| Compound | Symmetry | Case | Theory | Result |
|---|---|---|---|---|
| TaAgS3 | Cmcm | F_S center, growth environment most conducive to this defect, lattice site 4c (0, 0.9, 0.25) | r²SCAN with HSE06 band edges | formation energy at the VBM for charge state +1 1.07 eV; formation energy at the VBM for charge state 0 1.43 eV |
| Ag5(PO4)Se | P4/nmm | interstitial H, in the growth that favours it most | r²SCAN with HSE06 band edges | formation energy at the VBM for charge state +1 0.06 eV; formation energy at the VBM for charge state 0 1.39 eV; formation energy at the VBM for charge state -1 3.30 eV |